- sodium copper germanide (Na$_{6}$CuGe$_{2}$) [R$\bar{3}$m], (0001) surface plane: r2SCAN meta-GGA WF 2.14 eV
- Sc$_{6}$Sb$_{5}$Te [C2/m], (131) surface plane: r²SCAN+rVV10 WF 4.00 eV
- GdB [R-3m], (01-18) surface: r²SCAN+rVV10 WF 2.89 eV
- barium palladium germanide (Ba$_{2}$PdGe$_{3}$) [Fmmm], (110) surface plane: r2SCAN meta-GGA WF 3.03 eV
- iron cobalt boride (Fe$_{2}$CoB$_{2}$) [P4/mbm], (201) surface plane: r2SCAN meta-GGA WF 5.09 eV
- intermetallic Mn$_{5}$Ga$_{3}$ [P4/mmm], (113) surface plane: r2SCAN meta-GGA WF 4.31 eV
- intermetallic ZrOs [Pm$\bar{3}$m], (110) surface plane: r2SCAN meta-GGA WF 4.34 eV
- Nb2ReB2 [P4/mbm], (211) surface: r2SCAN meta-GGA WF 4.29 eV